r²SCAN+rVV10 gives Br2CY2 (R-3m, #166) a highest mode slope of 4.1 cm-1/GPa, a highest mode Gruneisen parameter of 0.27, a least Gruneisen parameter of modes from 50 cm-1 of 0.27 and a bulk modulus of 34 GPa.